At the r2SCAN level, CsK2AlO3 in C2/m shows a mean Bader basin volume (Cs) of 31.9 Å³, a mean Bader basin volume (K) of 19.6 Å³, a mean Bader basin volume (Al) of 3.8 Å³ and a mean Bader basin volume (O) of 19.0 Å³.
At the r2SCAN level, PdIrNi2Si2 in No. 99 shows a mean Bader basin volume (Ni) of 10.6 Å³, a mean Bader basin volume (Ir) of 18.4 Å³, a mean Bader basin volume (Pd) of 15.4 Å³ and a mean Bader basin volume (Si) of 9.5 Å³.
According to r2SCAN, Pd4MnV in No. 47 has a mean Bader basin volume (V) of 10.4 Å³, a mean Bader basin volume (Mn) of 11.2 Å³ and a mean Bader basin volume (Pd) of 16.6 Å³.
At the r2SCAN+rVV10 level, C13H12AgN3O3 in P-1 shows a mean Bader basin volume (Ag) of 22.1 Å³, a mean Bader basin volume (C) of 9.4 Å³, a mean Bader basin volume (O) of 16.1 Å³, a mean Bader basin volume (N) of 13.4 Å³ and a mean Bader basin volume (H) of 5.8 Å³.
According to r2SCAN, Sc7C2Sb3 in No. 65 has a mean Bader basin volume (Sc) of 12.1 Å³, a mean Bader basin volume (C) of 17.1 Å³ and a mean Bader basin volume (Sb) of 38.5 Å³.
According to r2SCAN+U+rVV10, MnLi2Br6 in No. 162 has a mean Bader basin volume (Li) of 3.6 Å³, a mean Bader basin volume (Mn) of 9.8 Å³ and a mean Bader basin volume (Br) of 34.7 Å³.
At the r2SCAN level, SnInTi6 in No. 38 shows a mean Bader basin volume (Ti) of 14.9 Å³, a mean Bader basin volume (In) of 26.9 Å³ and a mean Bader basin volume (Sn) of 28.8 Å³.
At the r2SCAN level, YAlSn in Cmcm shows a mean Bader basin volume (Y) of 17.3 Å³, a mean Bader basin volume (Al) of 19.1 Å³ and a mean Bader basin volume (Sn) of 34.4 Å³.
At the r2SCAN level, Au3Cu3Pd2 in No. 71 shows a mean Bader basin volume (Pd) of 15.2 Å³, a mean Bader basin volume (Cu) of 11.2 Å³ and a mean Bader basin volume (Au) of 17.8 Å³.
According to r2SCAN, SnPtMg2Sr in No. 107 has a mean Bader basin volume (Sr) of 20.6 Å³, a mean Bader basin volume (Mg) of 7.7 Å³, a mean Bader basin volume (Pt) of 43.8 Å³ and a mean Bader basin volume (Sn) of 44.1 Å³.
According to r2SCAN, AlNi9As2 in No. 123 has a mean Bader basin volume (Ni) of 11.1 Å³, a mean Bader basin volume (Al) of 5.1 Å³ and a mean Bader basin volume (As) of 13.7 Å³.
According to r2SCAN, Pt12Mn3Cr in No. 123 has a mean Bader basin volume (Cr) of 9.3 Å³, a mean Bader basin volume (Mn) of 9.6 Å³ and a mean Bader basin volume (Pt) of 16.7 Å³.